formula	symmetry	system	method	remark	result
gas-phase fragmentation of the TeCl(NH₂)⁻ anion to Te(NH₂)⁻ and atomic chlorine	-	-	ωB97M-V//ωB97X-D3(BJ)	not checked against measurements	dissociation energy at 0 K 2.70 eV
low-density non-crystalline InGaZnO₄ (mass density 5.24 g/cm³)	-	O atom (bonded to 2 Ga and 1 Zn at 1.81 to 1.95 Å), undefected host, quenched structure no. 1	r2SCAN with semicore states	such values missed their lab check; a learned potential made the glass	¹⁷O NMR quadrupolar coupling parameter C_Q 5.20 MHz
half-monolayer (2×1) phase of O in triply coordinated sites on Mo(110)	-	C atom (in C4H10AlO; bonded to 3 H and C; one of 2 alike) of reacted AlMe2(OiPr) (split into C4H10AlO (on Mo and O) and CH3 (on Mo)), adsorbed at an areal density of 0.89/nm²	PBEsol ΔSCF on r2SCAN+rVV10 geometries	not checked against measurements; other products may be lower; the hole is probably overscreened in this small cell	core-level C 1s binding-energy shift (relative to C bonded to 3 H and C in gaseous AlMe2(OiPr), after adding the adsorbate-free surface's work function) -0.05 eV
5-atom Ru nanocluster on adsorbate-free beta-Si₃N₄(0001)	-	unreacted on the surface	PBEsol	the same calculation in r2SCAN+rVV10 missed its lab check; the surface is metastable, as it has a lower form	energy of the heaped or upright form less the flat-lying form 1.01 eV
CaF2-type cobalt disilicide	-	manganese on the cobalt site	r2SCAN	not checked against measurements	V_rel 4.6 Å³; m_loc (solute) 1.8 μB; defect-induced change in total magnetic moment 2.1 μB; dE_f/dε for biaxial strain in the (001) plane, tension positive -45 meV/%; strain coefficient of the formation energy for uniaxial stress along [100], tension positive -14 meV/%
Y3Ge5	Fdd2	r2SCAN structure, axes a < c < b	LAK	-	ρ₀λ product along a (constant mean free path approximation) 34.0 ×10⁻¹⁶ Ω m²; resistivity–mean free path product for transport along b, constant-λ approximation 19.2 ×10⁻¹⁶ Ω m²; ρλ along the c axis at constant λ 56.5 ×10⁻¹⁶ Ω m²; constant-mean-free-path ρλ (harmonic mean over the three principal axes) 30.3 ×10⁻¹⁶ Ω m²
Nb2C	P-3m1	-	r2SCAN + Boltzmann transport with electron-phonon scattering	this method missed its lab check; the lattice has imaginary phonons at 295 K in one or more functionals	phonon-limited electrical resistivity along a at 295 K 24.0 uOhm cm; electron-phonon resistivity at 295 K along [001] 19.9 uOhm cm; phonon-limited electrical resistivity at 295 K from the direction-averaged conductivity 22.4 uOhm cm; electron mean free path λ at 295 K, from the ρλ product and the phonon-limited resistivity 11.2 nm
amorphous SiO₂ with one OH group per six Si atoms (Si₃₆O₇₅H₆ model)	-	reaction Si-O + H2O → Si-OH + H-O of one molecule with one Si-O bond, one bond chosen as representative, 1.61 Å long, coordination 4 O at the attacked Si and 2 Si at the leaving O, angle at that O 171°	r2SCAN+rVV10	the glass is a bond-switching model; rough, as the saddle's unstable mode wasn't resolved	zero-point energy correction to the transition-state energy relative to the free gas and the empty glass 0.08 eV